[HSE06-D3(BJ)//r2SCAN+rVV10] chlorine-covered α-cristobalite SiO₂(101) at 4.9 Cl atoms/nm², etch step (*O)3SiCl + HF(g) → (*O)3SiF + HCl(g) (HF replacing Cl), lateral cell size: 1.63 nm²: computed gap of the thin slab with its surface states (before the step) = 7.76 eV, highest occupied level of the slab (before the step, relative to vacuum) = -9.28 eV, lowest unoccupied level of the slab (before the step, relative to vacuum) = -1.51 eV, computed gap of the thin slab with its surface states (at the transition state) = 7.52 eV, computed gap of the thin slab with its surface states (after the step, with any gaseous product gone) = 7.76 eV, highest occupied level of the slab (after the step, with any gaseous product gone, relative to vacuum) = -9.33 eV